Formula  Case  Method  Remark  Transition-state Bader charge of the reacting Cu atom [e]  Transition-state Bader charge of the reacting C atom [e]  Transition-state Bader charge of the reacting S atom [e]
bare Cu(111) surface  reaction C2H5S* → C2H5* + S* at a full inhibitor layer of ethanethiol (bound by EtSH → C2H5S* + ½ H2; 6.1 per nm²), surface cell area 1.48 nm²  r2SCAN+rVV10  a surface atom is also pulled from its site  0.52  -0.12  -0.59